{"compound": "Mn₃Na₂O₇", "space_group": "P1̄, #2", "method": "r2SCAN+U", "calculated lowest direct bandgap [eV]": 2.12}
{"compound": "Fe3Sn", "space_group": "R-3m", "system": "interstitial H", "method": "DFT (r2SCAN)", "change in total cell magnetisation on addition of one hydrogen atom [μ_B]": -0.22, "total moment difference M_tot(host) − M_tot(host + one H atom) [μ_B]": 0.22}